First-principles data

Q: What does DFT-PBEsol give for diffusion of the Mo vacancy along the (211) twin boundary in C11b MoSi2 (remark: not checked against measurements)?
A: The segregation energy from the same defect in bulk MoSi2 (negative if bound) is -0.58 eV.

Q: What does DFT-PBEsol give for diffusion of the Si vacancy along the coincidence interface of tetragonal MoSi2(110) with Ta-terminated WC-type TaN(0001) (4:9 supercell match, relative rotation 0.1°, with the strain (2.8% and 2.5%) applied to TaN) (remark: the same calculation in r2SCAN missed its lab check; an idealized interface)?
A: The segregation energy from the same defect in bulk MoSi2 (negative if bound) is -1.80 eV.

Task: estimate the DFT-PBEsol result for diffusion of the Mo self-interstitial along the coincidence interface of tetragonal MoSi2(110) with β-Si3N4(0001) (matched at 3:1 surface cells, rotated by 29.9°, Si3N4 strained by 3.1% and 2.8%) (remark: the same calculation in r2SCAN missed its lab check; an idealized interface; metastable, as the host can rebuild around the defect).
Answer: segregation energy from the same defect in bulk MoSi2 (negative if bound) -7.18 eV

Q: What does DFT-r2SCAN give for diffusion of the Si self-interstitial along the coincidence interface of tetragonal MoSi2(110) with Ti(0001) (surface cell ratio 4:9, misorientation 0.1°, Ti strain ε1 = 2.8%, ε2 = 2.5%) (remark: this method missed its lab check; an idealized interface; metastable, as the host can rebuild around the defect; the defect probably lies lower away from the interface)?
A: The segregation energy from the same defect in bulk MoSi2 (negative if bound) is -5.07 eV.

Task: estimate the RPBE+D4 result for diffusion of the Si vacancy along the coincidence interface of tetragonal MoSi2(110) with two sheets of graphene (commensurate 4:13 surface cells, θ = 13.9°, ε(graphene) = 2.1%, 1.8%) (remark: the same calculation in r2SCAN missed its lab check; an idealized interface).
Answer: segregation energy from the same defect in bulk MoSi2 (negative if bound) -2.12 eV